When Zn$_{3}$SSe$_{2}$ (space group Cmc2$_{1}$, no. 36) is calculated with Stillinger-Weber (force field), the mean atomic volume is 21.9 Å^3/atom. When Ga3Al2PSb3As (space group Cm) is calculated with PET-OMat-S (machine-learned potential), the mean atomic volume is 26.7 Å^3/atom.